Calculated properties

Within DFT-HSE06, CuMg₃Sc₄ (P4/mmm, no. 123) is found to have a computed E_g of 0.00 eV.

Yttrium replacing calcium (Y_Ca) in Ca₂Ge₃MnNi₄ (C222, no. 21) (site fraction 1/6) was studied in SevenNet-l3i5 (machine-learned potential) (remark: not the ground state), where its substitution energy equals -0.82 eV.